{"formula": "densified amorphous SiO2", "case": "reaction Si-O + H2 → Si-H + H-O of one molecule with one Si-O bond, at one 1.65 Å bond picked for a low transition state, with the attacked Si bonded to 4 O, and the leaving O to 2 Si at an angle of 124° to the bond", "xc": "r2SCAN+rVV10", "remark": "not checked against measurements; the glass is a bond-switching model", "energy of the molecule beside the bond before it reacts (relative to the free gas and the empty glass) [eV]": 0.33}
{"formula": "slab model of the orthorhombic Pca21 HfO₂ (111) surface (free-standing, 5 cation layers)", "case": "P ∥ c, 4 × (O → NH) per face, 45 Å² cell", "xc": "r2SCAN+rVV10", "remark": "not checked against measurements", "mean bond length of N bound to 4 cations (at the polarization's negative face) [Å]": 2.12, "mean Bader charge of N bound to 4 cations (at the polarization's negative face) [e]": -1.68}